Computed values

r²SCAN+U run on triclinic Li10Fe6VP8O32 [P1] finished: calculated electronic band gap of the fully Li-deintercalated structure = 0.72 eV